Computed values

amorphous Ga-Zn oxide (Ga:Zn = 5:1), O atom (neighbours Ga at 1.87 Å (which has 5 O), Zn at 1.93 Å (4 O), Zn at 2.10 Å (4 O); 2.51 Å from the defect) at an O vacancy holding two H (charge +1; as two H on metals; the missing O was bonded to 2 Ga and 1 Zn; nearest metals Ga at 1.8 Å, Ga at 2.2 Å, Zn at 2.3 Å, Ga at 2.9 Å and Ga at 3.2 Å) by r2SCAN meta-GGA (remark: a learned potential made the glass; the structure isn't a minimum in HSE06; this form is never the stable one in HSE06) → s-orbital spin population in the atom's PAW sphere 0.002 electrons, atomic p spin population (PAW sphere) 0.060 electrons